{"compound": "HfO₄V", "space_group": "P2₁", "system": "(0 0 1) face, 14.9-Å-thick slab", "method": "PET-OMat-S+D3(BJ) (machine-learned potential)", "surface energy γ [J/m²]": 2.72}
{"compound": "AgPS₃", "space_group": "C2/m", "system": "(0 1 0) face, 6.7-Å-thick slab", "method": "DFT (PBEsol)", "surface energy γ [J/m²]": 0.20}
{"compound": "NSr₂", "space_group": "R-3m", "system": "(11-20) face, 3.8-Å-thick slab", "method": "DFT (PBEsol)", "surface energy γ [J/m²]": 0.45}
{"compound": "HfN", "space_group": "P6₃/mmc", "system": "(10-10) face, 10.8-Å-thick slab", "method": "DFT-LDA", "remark": "doubtful: it includes the strain energy of another functional's geometry", "surface energy γ [J/m²]": 2.63}